Computed values

* LuNi4Au in F-43m, cubic: r2SCAN net moment 0.2 μB per atom
* CeRu2Ge2 in I4/mmm, tetragonal: r2SCAN net moment 0.2 μB per atom [observed: saturation moment per atom 0.43 μB]
* SrCuF6 in R-3m: r2SCAN (remark: the magnetic order is undecided) net moment 0.1 μB per atom
* Na2Fe2OSe2 in I4/mmm, tetragonal: r2SCAN net moment 0.0 μB per atom
* Ba2YF7 in P-1: r2SCAN net moment 0.0 μB per atom
* CuAl2PN4 in Pmn2_1, orthorhombic: r2SCAN net moment 0.0 μB per atom
* SbSF in Cmc21: r²SCAN+D4 net moment 0.0 μB per atom
* BaF2 in Cmcm: PBE net moment 0.0 μB per atom
* Li2TcCl6 in R-3: r2SCAN net moment 0.0 μB per atom
* LaLuF6 in C2: r2SCAN net moment 0.0 μB per atom
* ZrTi2Zn2 in I4/mmm, tetragonal: r2SCAN net moment 0.0 μB per atom
* RbK3Br4 in Pm-3m, cubic: r²SCAN+rVV10 net moment 0.0 μB per atom
* UOCl3 in Cmcm: r²SCAN+rVV10 net moment 0.0 μB per atom
* SrMgSi in Pnma, orthorhombic: LAK net moment 0.0 μB per atom
* sodium tin trifluoride in P6_3mc, hexagonal: HSE06+D3 net moment 0.0 μB per atom
* Al2VO3(OH)3 in Pmn2_1, orthorhombic: r²SCAN+U+rVV10 net moment 0.0 μB per atom
* RbCuHfTe3 in Cmcm, orthorhombic: r²SCAN+rVV10 net moment 0.0 μB per atom
* NaCo2S2 in P-3m1, trigonal: r2SCAN (remark: the magnetic order is undecided) net moment 0.0 μB per atom
* MnRuBr5 in C2/m: r²SCAN+U+rVV10 net moment 0.0 μB per atom
* SrCa in Fd-3m, cubic: r2SCAN net moment 0.0 μB per atom
* Zr3Ir in Pm-3n: PBE net moment 0.0 μB per atom
* W3Tc in Pm-3n: r2SCAN net moment 0.0 μB per atom
* TlGaF4 in I4/mcm, tetragonal: PBE net moment 0.0 μB per atom
* K3NaMgTeO6 in C2: r2SCAN net moment 0.0 μB per atom
* K2PtZn in P-3m1, trigonal: r2SCAN net moment 0.0 μB per atom
* nickel disulphide in Pnnm, orthorhombic: r2SCAN net moment 0.0 μB per atom
* CrTiO3 in C2: r²SCAN+U net moment 0.0 μB per atom
* gadolinium oxyselenide in P-3m1, trigonal: HSE06 net moment 0.0 μB per atom
* TlSrHfTaO6 in R3: r2SCAN net moment 0.0 μB per atom
* (POBr3)2(Br2) in P-1, triclinic: r²SCAN+D4 net moment 0.0 μB per atom
* Li4I2BrCl in I-4: r²SCAN+rVV10 net moment 0.0 μB per atom
* CdFeS2 in I-42d, tetragonal: r²SCAN+rVV10 net moment 0.0 μB per atom